1. GeHfSn2Si2N8 (Pm): r2SCAN meta-GGA (remark: doubtful: it includes the strain energy of another functional's geometry) energy of mixing from GeSn3Si2N8 and GeHf3Si2N8 in the Pm structure -8.001 meV/atom